crystal & symmetry & system & method & remark & result \\
\hline
orthorhombic Rh$_{2}$Si(001) slab & Pnma, No. 62 & outer planes as cut: Si/Rh/Rh/Si at depths of 0.0/0.3/1.3/1.6 Å, axes: 5.5 × 3.9 × 7.4 Å & optB88-vdW//rev-vdW-DF2 & not checked against measurements & E$_{surf}$ (at mid-range chemical potentials) 2.17 J/m^2 \\
the gas-phase dissociative electron attachment e⁻ + TeCl(OiPr) → Te(OiPr)⁻ + Cl & - & - & r2SCAN-D4//ωB97X-D3(BJ) & not checked against measurements & thermochemical reaction threshold ΔE(0 K) 0.96 eV \\
decomposition step of surface-bound cyclic C(CH$_{2}$CH$_{3}$)CH$_{2}$CH$_{2}$CH$_{2}$CHCH to cyclic C(CH$_{2}$CH$_{3}$)CH$_{2}$CH$_{2}$CHCHCH plus adsorbed H on Mo(321) & - & - & rev-vdW-DF2 & this method missed its lab check & activation energy (E$_{a}$) relative to the adsorbed reactant state 0.60 eV \\
bare α-Al2O3(0001) & - & etch step *AlCl2 + HCl(g) → *AlCl2-Cl + H (on 1 O) (HCl splitting its H-Cl bond; once the site has reacted with 2 HCl), 1.37 nm² cell & HSE06-D3(BJ)//r2SCAN+rVV10 & not checked against measurements; other bonds change too & energy of the product relative to the separated reactants -2.66 eV \\
the gas-phase dissociation Ni(O)H⁻ → NiH + O⁻ & - & - & ωB97M-V//ωB97X-D3(BJ) & not checked against measurements & energy change on dissociation at 0 K 4.06 eV \\
Si$_{0.5}$Ge$_{0.5}$(100)-(2×1), with one F on each dimer atom & - & etch step (*Ge)(*Si)SiF2 + HF(g) → (*Si)SiF3 + *GeH (HF breaking the Si-Ge back bond; once the site has reacted with 1 F2), initial bond lengths of one Si at the site: Si–F 1.59 and 1.59 Å, Si–Si 2.34 Å, Si–Ge 2.38 Å, 1.22 nm² surface cell & ωB97M-V//r2SCAN+rVV10 with a CCSD(T) cluster correction & r2SCAN+rVV10 missed its lab check on barriers; one random arrangement of the alloy & energy barrier from the adsorbed state 1.72 eV; energy of the transition state relative to the isolated reactants 1.26 eV; reverse activation barrier, E$_{a}$,rev 2.31 eV \\
bixbyite yttrium sesquioxide & - & oxygen-oxygen pair ($\mathrm{O_{i}}$–$\mathrm{O_{i}}$), ground-state structure at each charge state q & r2SCAN meta-GGA & the pair may not be bound; one charge would lose its carrier to a band; not checked against measurements & (2+/1+) double donor level above the valence band -0.26 eV; pressure derivative of the (+2/+1) level position above the valence-band maximum -11 meV/GPa; pressure dependence of the (+2/+1) level depth below E$_{C}$, d(E$_{C}$ − E$_{T}$)/dP 38 meV/GPa \\
Al(CH$_{3}$CH(CH$_{2}$)CH$_{3}$)F* and F* formation from Al(CH$_{3}$CH(CH$_{2}$)CH$_{3}$)F$_{2}$* on the IrAl(110) surface terminated by aluminum and iridium & - & - & RPBE//rev-vdW-DF2 & this method puts whole depositions too far uphill & ΔE$_{r}$ (each adsorbed species calculated separately) 0.62 eV \\
amorphous InGaZnO4 (cooled at 3 K/ps) & - & In atom (bonded to 6 O; 3.47 Å from the defect) at interstitial H (charge -1; as H on metal; nearest metals Zn at 1.6 Å, Zn at 1.7 Å, Ga at 2.7 Å, In at 2.9 Å and In at 3.3 Å) & LAK on r2SCAN geometries & such values missed their lab check, which had only other elements; a learned potential made the glass; usually not the lowest form at this charge & ¹¹⁵In quadrupole coupling C_Q (eQV_zz/h) -278 MHz \\
tetragonal GaZr & I4$_{1}$/amd, No. 141 & DFT-r2SCAN optimised crystal structure & HSE06 + Boltzmann transport with a constant mean free path & the same calculation in r2SCAN missed its lab check; the mean Hall coefficient's sign depends on the scattering that is assumed; so anisotropic that a polycrystal's value can lie far from the mean & low-field ordinary Hall constant at 295 K for a field applied along the a direction (positive if hole-like) 0.144 ×10⁻¹⁰ m³/C; R$_{H}$ (ordinary, B → 0, B ∥ c, T = 295 K, negative if electron-like) 0.034 ×10⁻¹⁰ m³/C; 295 K ordinary Hall coeff. (low field, avg. over directions, − for electrons, + for holes) 0.107 ×10⁻¹⁰ m³/C \\
B-ditantalum pentoxide & C2/c, No. 15 & phosphorus-for-oxygen substitution ($\mathrm{P_{O}}$), site 8f (2 × Ta, mean bond length 1.92 Å) & r2SCAN with HSE06 band edges & an unsure finite-size correction; the host's gap is unsure; this method missed its lab check & (7+/5+) transition level above the valence band 2.62 eV; (7+/5+) transition level below the conduction band 2.12 eV \\
gas-phase dissociation HfH(NMe2)3 → HfH(NMe2)2 + NMe2 & - & - & PBE0-D3(BJ)//ωB97X-D3(BJ) & not checked against measurements & bond strength (BDE, 0 K) 4.12 eV \\
gaseous BCl(NH2) & - & name: amidochloroboron & PBE0-D3(BJ)//ωB97X-D3(BJ) & not checked against measurements & vertical ionization energy 8.45 eV; adiabatic ionization energy 6.92 eV; vertical electron affinity EA_v 0.13 eV; adiabatic electron affinity 0.50 eV; vertical detachment energy (VDE) of the anion 1.12 eV \\
4H-carborundum & P6$_{3}$mc, No. 186 & copper-for-silicon substitution ($\mathrm{Cu_{Si}}$), Si(h) site, total magnetization 2 μ_B (q = -1) and 1 μ_B (q = -2) & r2SCAN meta-GGA & such energies were too low in their lab check & vertical luminescence energy for conduction-band electron capture, initial defect charge -1 0.72 eV; vertical excitation energy from the defect level to the CBM, initial charge state -2 1.22 eV; E$_{em}$ for hole capture at q = -2 (vertical, if radiative) 1.39 eV; vertical optical ionization energy, hole to the valence band, initial charge state -1 1.89 eV \\
second transition state in the aqueous oxidation of the Si-Ge bond of Si(OSiH3)(GeH3)2-GeH3 (a cluster model of SiGe under its native oxide) by H2O2 & - & 3 further explicit waters, etchant at 1 mol/L, multistep oxidation; at this point: Ge-O forms, Si-Ge breaks, O-O breaks and 2 H transfers & B3LYP-D4/C-PCM & - & silicon–germanium separation along the bond to the leaving group 2.574 Å; magnitude of the imaginary vibrational frequency 378 cm-1 \\
regular Si-N bond near the interface of Si3N4 on the polar faces of GaN & - & 1.1 Å into the amorphous Si3N4 from interface 2, the N face, (000-1), of GaN against Si3N4, total charge 0, reaction: Si-N + HF → Si-F + H-N & r2SCAN+rVV10 & one path at one site in one model; the bonds that change differ from those named; may include a change elsewhere in the stack; not checked against measurements & E$_{IS}$ relative to neutral site + HF(g) -0.74 eV; relative energy of the transition state (zero: separated neutral site and HF gas molecule) 2.19 eV; relative energy of the final state (zero: separated neutral site and HF gas molecule) -1.01 eV \\
CC(O)C(O)O(a) → CCO(a) + CO$_{2}$(a) on the copper (111) surface & - & - & optB88-vdW//rev-vdW-DF2 & not checked against measurements & ΔE$_{r}$ (each adsorbed species calculated separately) -1.60 eV \\
reaction SnBrI$_{3}$(g) + e⁻ → SnI$_{3}$⁺(g) + Br⁻(g) + e⁻ & - & - & PBE0-D3(BJ)//ωB97X-D3(BJ) & not checked against measurements & thermochemical reaction threshold ΔE(0 K) 7.28 eV \\
the gas-phase reaction SiCl3OCH3 → SiCl3O + CH3 & - & - & a collision-limit estimate on r2SCAN-D4//PBE0-D3(BJ) with Lindemann falloff & not checked against measurements & log10 of an upper bound on the rate constant in s⁻¹ at 300 °C, in 100 Pa of N$_{2}$ -15.6 \\
BCl$_{3}$ adsorbed on the clean Rh(111) surface & - & intact molecule, surface coverage 1.01 nm^-2 & vdW-DF2 & the same calculation in r2SCAN+rVV10 missed its lab check; at best metastable, as a reacted form is lower in r2SCAN+rVV10 & energy of adsorption, negative when adsorption is favorable -0.64 eV \\
CH$_{3}$CHC(ads) → CH$_{2}$CHC(ads) + H(ads) on the Ru(10$\bar{1}$1) surface & - & - & optB88-vdW//rev-vdW-DF2 & the same calculation in rev-vdW-DF2 missed its lab check & activation energy (E$_{a}$) relative to the adsorbed reactant state 0.36 eV \\
monoclinic hafnium(IV) oxide & P2$_{1}$/c, No. 14 & manganese-for-hafnium substitution ($\mathrm{Mn_{Hf}}$), charge +1, spin 2, about C1 symmetry, nucleus: O with 1 Mn at 1.86 Å and 2 Hf at 2.08 Å, 1.86 Å from the atom with the most spin & r2SCAN on HSE06 geometries & the ground state is unsure & ¹⁷O nuclear quadrupole coupling e²Qq/h -4.45 MHz; Voronoi spin population of the atom 0.000 electrons \\
ionizing electron–Pt(CO)$_{2}$(OH$_{2}$) collision producing Pt(CO)$_{2}$ + H$_{2}$O⁺ + 2e in the gas phase & - & - & r2SCAN-D4//ωB97X-D3(BJ) & not checked against measurements & thermochemical reaction threshold ΔE(0 K) 12.60 eV \\
Al(111) slab with a single Mn-for-Al substitution at 4.7 Å depth & - & - & RPBE on rescaled rev-vdW-DF2 geometries & the same calculation in rev-vdW-DF2 missed its lab check on pure metals & energy of substituting a free manganese atom for aluminum, with the removed atom going to solid aluminum -3.69 eV \\
gaseous SiF(NMe2) & - & name: (dimethylamido)fluorosilicon & binary-encounter-Bethe (BEB) theory on Hartree-Fock orbitals with an ωB97M-V threshold & not checked against measurements & peak electron-impact total ionization cross section (TICS) 11.1 Å²; electron impact energy at maximum σ$_{ion}$ 79 eV \\
the gas-phase dissociative ionization e⁻ + MoHCl3 → MoCl3 + H⁺ + 2 e⁻ & - & - & B2GP-PLYP-D3(BJ)//ωB97X-D3(BJ) & not checked against measurements & thermochemical reaction threshold ΔE(0 K) 15.95 eV \\
amorphous In-Ga-Zn oxide (In:Ga:Zn = 1:3:2) & - & Ga atom (bonded to 4 O at 1.83 to 1.87 Å) (the lower in coupling of 2 such), defect-free, quenched sample 5 & r2SCAN meta-GGA & such values missed their lab check; a learned potential made the glass & NQCC C_Q for Ga-71 10.3 MHz; asymmetry parameter of the nuclear quadrupole interaction 0.77 \\
bare W(110) & - & reaction Ru(tmm)(CO)3 → C7H5O3Ru* + H* (by C-H scission; Ru(tmm)(CO)3 = tricarbonyl(trimethylenemethane)ruthenium) at a full inhibitor layer of aniline (bound by aniline → C6H6N* + ½ H2; 2.0 per nm²), 1.48 nm² cell & r2SCAN+rVV10 & not checked against measurements; no path to this product was searched & reaction energy to the adsorbed products, relative to the separated reactants -2.59 eV \\
an isolated pair of neutral Ag and Hg atoms & - & lowest electronic state found, head-on collision, by centre-of-mass energy & scalar-relativistic PBE0 & not checked against measurements & r$_{min}$ at 1000 eV 0.754 Å; r$_{min}$ at 3000 eV 0.555 Å \\
TiO$_{2}$ (anatase, 8 f.u.) with 2 of the Ti sites occupied by Ca and 2 of the O sites vacant & - & most stable configuration found, cell and ions fully relaxed, P$\bar{1}$ symmetry, ideal anatase axes (a ≤ b) & DFT-LDA & not checked against measurements; the anatase cell is probably only metastable; the anatase cell is partly reconstructed & lattice parameter a 3.588 Å; cell parameter along the b axis 3.956 Å; cell parameter along the c axis 10.471 Å; volume per f.u. 37.11 Å^3; greatest deviation of any interaxial angle from 90° 2.1 deg \\
complexation reaction [MoO$_{2}$(OH)$_{2}$(H$_{2}$O)] + C$_{6}$H$_{6}$O → [MoO$_{2}$(C$_{6}$H$_{5}$O)(OH)(H$_{2}$O)$_{2}$] in water & - & ligand, in any protonation state: phenolate & r2SCAN-D4/SMD//B3LYP-D4 with no outer waters & not checked against measurements, and ωB97M-V/SMD's mean absolute error on binding constants is 8.1 log units & log10 equilibrium constant (25 °C) -2.0 \\
Cl occupying the oxygen site in amorphous 1:4:1 In-Ga-Zn oxide & - & E$_{F}$ = E$_{C}$, μ = ½E(Cl$_{2}$) and ½E(O$_{2}$), site with original d(O–Ga) = 1.82 Å, d(O–Zn) = 1.96 Å, d(O–In) = 2.08 Å & r2SCAN meta-GGA & a learned potential made the glass; not checked against measurements; one site in one model; includes a lasting rearrangement of the glass & formation energy in charge state -1 3.03 eV \\